Computed values

We ran RPBE on rescaled rev-vdW-DF2 geometries on Si substituting for one Cu atom at a depth of 3.5 Å in Al-terminated θ-CuAl2(001) (remark: the same calculation in rev-vdW-DF2 missed its lab check on pure metals; run without spin, though it may be magnetic) and found that its formation energy of substitutional Si on the Cu site (referenced to the elemental solids) is 0.95 eV.
When V_N in zinc blende BN (defect charge +3, concentration 1e20 cm⁻³, carrier-phonon scattering not included) is calculated with PBEsol (partly with r2SCAN force constants) + T-matrix and Boltzmann transport (remark: the same calculation in r2SCAN missed its lab check on dopants that give free carriers; the defect's scattering is probably a little low; a lower structure may have been missed; this charge state may not be the stable one), the average inverse relaxation time for phonon-defect scattering at 3 THz is 0.55 ns⁻¹, the average inverse relaxation time for phonon-defect scattering at 4 THz is 1.8 ns⁻¹, the average inverse relaxation time for phonon-defect scattering at 6 THz is 9.9 ns⁻¹, the average inverse relaxation time for phonon-defect scattering at 8 THz is 33 ns⁻¹, the average inverse relaxation time for phonon-defect scattering at 12 THz is 160 ns⁻¹ and the average inverse relaxation time for phonon-defect scattering at 16 THz is 230 ns⁻¹.
When an Al atom (bonded to 4 O at 1.74 to 1.90 Å and 1 Ru at 3.08 Å; 2.4 Å into the amorphous Al2O3 from the electrode's outer plane) in a stack of metal-insulator-metal structure with Ru(0001) electrodes and an amorphous Al2O3 dielectric is calculated with LAK ΔSCF on r2SCAN geometries (remark: atoms' shifts narrowly missed their lab check; one small model of the interface; the stack has a lower, rebuilt form; the shift's zero is unsure by a few tenths of an eV; the frozen core made Al's shifts 12% off in test molecules), the Al 2p core-level shift with respect to the mean binding energy in a-Al2O3 3–5.5 Å from the metal is -0.81 eV.
When SiCl2(CH3)2* dissociation to SiCl(CH3)2* + Cl* at the (110) surface of tungsten is calculated with RPBE//rev-vdW-DF2 (remark: not checked against measurements), the ΔE of reaction with adsorbates at infinite separation is -1.53 eV.